formula; space group; case; functional; remark; highest zone-center phonon [cm⁻¹]
α-LiAlO2; R-3m; +2.4% biaxial strain in the (0001) plane, other dimensions held; DFT (PBE); without LO-TO splitting; 675